DFT results

According to r²SCAN, the (110) surface of Fe6Co (I4/mmm) (7.9 Å film) has an electronic DOS in a window of about ±0.2 eV centered on the Fermi energy of 0.810 states/eV per atom, a spin polarization ratio near the Fermi energy of -66.74 % and a maximum site-projected spin moment of 3.040 μ_B.
According to r²SCAN, a Ge-for-Sb substitution (Ge_Sb) in Hf3Ti7Ga3Sb3 (P-62m) (1 of 6 replaced) has a substitutional energy of -0.48 eV.
According to HSE, a Pd-for-Pt substitution (Pd_Pt) in skutterudite BaPt4Ge12 (1 of 8 replaced) has an electronic DOS in a window of about ±0.4 eV centered on the Fermi energy of 0.409 states/eV per atom.
At the HISS level, La6IrO12 (R-3) shows a theoretical energy separation between the highest filled and lowest empty states of 2.836 eV and a maximum site-projected spin moment of 1.625 μ_B.
According to GGA-PBEsol, the (100) surface of SrCu2SiS4 (I-42m) (6.1 Å film) has a specific surface energy of 0.38 J m⁻².
According to r2SCAN+SOC, a (100)-oriented ordered CdS0.4Te0.6 surface (Imm2) (6.6 Å thick) (remark: doubtful: it includes the strain energy of another functional's geometry) has a specific surface energy of 0.33 J m⁻².
At the GGA-PBEsol level, a (110)-oriented PdAsO4 surface (I41md) (6.9 Å thick) shows a WF of 7.12 eV.
According to rVV10, a (11-20)-oriented CoCu5Sn6 surface (R-3) (10.6 Å thick) (remark: doubtful) has an electronic DOS in a window of about ±0.2 eV centered on the Fermi energy of 0.634 states/eV per atom.
At the GGA-PBEsol level, a (110)-oriented SrCaAuAg surface (F-43m) (7.9 Å thick) shows an electronic DOS in a window of about ±0.2 eV centered on the Fermi energy of 0.658 states/eV per atom.
According to HSE, Zr6CoIn2 (P-62m) has a formation energy from the elements of -0.24 eV/atom.
According to GAM, Tl2SeBr6 (I4/m) (remark: doubtful) has a hole conductivity effective mass (directional harmonic mean) of 1.706 m_e.
At the PET-OMat-S (machine-learned potential) level, SrAu2ZnAl (F222) shows a V/N of 22.0 A^3/atom.